Computed values

WCl<sub>4</sub>(SH) + Cl⁺ + 2e⁻ channel in the electron ionization of gas-phase WCl<sub>5</sub>(SH); r²SCAN-D4//ωB97X-D3(BJ) (remark: not checked against measurements); thermochemical reaction threshold ΔE(0 K): 15.10 eV
gas-phase ion-pair formation e⁻ + ZnMe2(thf) → ZnMe(thf)⁺ + CH3⁻ + e⁻, thf: tetrahydrofuran; ωB97M-V//ωB97X-D3(BJ) (remark: not checked against measurements); thermochemical reaction threshold ΔE(0 K): 8.06 eV
gas-phase dissociative electron attachment e⁻ + tBuOH → CH3C(CH2)(CH3)OH⁻ + H, parent molecule: tert-butanol; B2GP-PLYP-D3(BJ)//ωB97X-D3(BJ) (remark: not checked against measurements); thermochemical reaction threshold ΔE(0 K): 3.70 eV
dissociative electron capture by gaseous AsH<sub>2</sub>(SH) to form the AsH<sub>2</sub>⁻ anion and neutral SH; ωB97M-V//ωB97X-D3(BJ) (remark: not checked against measurements); thermochemical reaction threshold ΔE(0 K): 1.35 eV
gas-phase ion-pair formation e⁻ + Mo(C4H6) → Mo⁻ + 1,3-C4H6⁺ + e⁻, ligand: butadiene; ωB97M-V//ωB97X-D3(BJ) (remark: not checked against measurements; a ground state's spin is unsure); thermochemical reaction threshold ΔE(0 K): 9.30 eV
the gas-phase dissociative ionization e⁻ + SnF2(OH)2 → SnF2(OH)⁺ + OH + 2 e⁻; B2GP-PLYP-D3(BJ)//ωB97X-D3(BJ) (remark: not checked against measurements); thermochemical reaction threshold ΔE(0 K): 13.06 eV
gas-phase dissociative ionization e⁻ + APTES → CH3CH2OSi(O)(OCH2CH3)CH2CH2CH2NH2 + C2H5⁺ + 2 e⁻, parent molecule: (3-aminopropyl)triethoxysilane; PBE0-D3(BJ)//ωB97X-D3(BJ) (remark: not checked against measurements); thermochemical reaction threshold ΔE(0 K): 11.82 eV
polar dissociation of an isolated IrCl(CO)<sub>2</sub> molecule to IrCl(CO)⁻ and CO⁺ by electron impact; CCSD(T)//ωB97X-D3(BJ) (remark: not checked against measurements); thermochemical reaction threshold ΔE(0 K): 13.18 eV
the gas-phase dissociative electron attachment e⁻ + GeH3(OMe) → GeH3 + OCH3⁻; r²SCAN-D4//ωB97X-D3(BJ) (remark: not checked against measurements); thermochemical reaction threshold ΔE(0 K): 2.04 eV
gas-phase dissociative ionization e⁻ + c-C4H6F2 → C4H5F2⁺ (SMILES FC1(F)[CH]CC1) (rearranged) + H + 2 e⁻, parent molecule: 1,1-difluorocyclobutane; B2GP-PLYP-D3(BJ)//ωB97X-D3(BJ) (remark: this method's mean absolute error is over its lab check's limit); thermochemical reaction threshold ΔE(0 K): 11.28 eV
the gas-phase dissociative ionization e⁻ + TiH2F2 → TiHF2 + H⁺ + 2 e⁻; CCSD(T)//ωB97X-D3(BJ) (remark: not checked against measurements); thermochemical reaction threshold ΔE(0 K): 16.04 eV
gas-phase dissociative electron attachment e⁻ + SiMe2(NMe2) → SiMe2 + NMe2⁻; ωB97M-V//ωB97X-D3(BJ) (remark: not checked against measurements); thermochemical reaction threshold ΔE(0 K): 2.30 eV
gas-phase EI fragmentation pathway GeCl<sub>3</sub>(NC<sub>4</sub>H<sub>8</sub>) + e⁻ → [GeCl<sub>3</sub>]⁺ + NC<sub>4</sub>H<sub>8</sub> + 2e⁻, ligand: pyrrolidino; B2GP-PLYP-D3(BJ)//ωB97X-D3(BJ) (remark: not checked against measurements); thermochemical reaction threshold ΔE(0 K): 11.62 eV
reaction SeH(CH=CH2)(g) + e⁻ → SeH(g) + C<sub>2</sub>H<sub>3</sub>⁻(g); B2GP-PLYP-D3(BJ)//ωB97X-D3(BJ) (remark: not checked against measurements); thermochemical reaction threshold ΔE(0 K): 2.47 eV
gas-phase EI fragmentation pathway MoCl(CO)<sub>5</sub> + e⁻ → [MoCl(CO)<sub>4</sub>]⁺ + CO + 2e⁻; B2GP-PLYP-D3(BJ)//ωB97X-D3(BJ) (remark: not checked against measurements; a ground state's spin is unsure); thermochemical reaction threshold ΔE(0 K): 9.18 eV
the gas-phase dissociative ionization e⁻ + Mo(NtBu)2(NH2) → Mo(NtBu)2⁺ + NH2 + 2 e⁻; ωB97M-V//ωB97X-D3(BJ) (remark: not checked against measurements); thermochemical reaction threshold ΔE(0 K): 10.33 eV
the gas-phase dissociative electron attachment e⁻ + TaF4Cl → TaF3Cl⁻ + F; r²SCAN-D4//ωB97X-D3(BJ) (remark: not checked against measurements); thermochemical reaction threshold ΔE(0 K): 4.31 eV
gas-phase EI fragmentation pathway Ni(CO)(N<sub>2</sub>) + e⁻ → [Ni(N<sub>2</sub>)]⁺ + CO + 2e⁻; B2GP-PLYP-D3(BJ)//ωB97X-D3(BJ) (remark: not checked against measurements); thermochemical reaction threshold ΔE(0 K): 10.58 eV
gas-phase dissociative electron attachment e⁻ + RhCp(CO)(CNMe) → Rh(CO)(CNMe)⁻ + Cp, CNMe: methyl isocyanide; PBE0-D3(BJ)//ωB97X-D3(BJ) (remark: not checked against measurements); thermochemical reaction threshold ΔE(0 K): 2.09 eV
NiF⁻ formation by electron attachment to gas-phase NiOF with loss of a neutral oxygen atom; ωB97M-V//ωB97X-D3(BJ) (remark: not checked against measurements; unsure, as CCSD(T) disagrees; a ground state's spin is unsure; an electronic state is unsure); thermochemical reaction threshold ΔE(0 K): 2.24 eV
gas-phase dissociative electron attachment e⁻ + Mo(CO)4(NMe3) → Mo(CO)3(NMe3)⁻ + CO; PBE0-D3(BJ)//ωB97X-D3(BJ) (remark: not checked against measurements); thermochemical reaction threshold ΔE(0 K): 0.93 eV
GeI<sub>2</sub> + O⁺ + 2e⁻ channel in the electron ionization of gas-phase GeOI<sub>2</sub>; CCSD(T)//ωB97X-D3(BJ) (remark: not checked against measurements); thermochemical reaction threshold ΔE(0 K): 17.18 eV
dissociative electron capture by gaseous RhH(CO)<sub>2</sub> to form the RhH(CO)⁻ anion and neutral CO; ωB97M-V//ωB97X-D3(BJ) (remark: not checked against measurements); thermochemical reaction threshold ΔE(0 K): 0.25 eV
gas-phase electron-impact dissociative ionization CO(OH)<sub>2</sub> + e⁻ → HOCO<sub>2</sub>⁺ (rearranged) + H + 2e⁻, parent molecule: carbonic acid; ωB97M-V//ωB97X-D3(BJ) (remark: a structure keeps a stray imaginary mode); thermochemical reaction threshold ΔE(0 K): 16.01 eV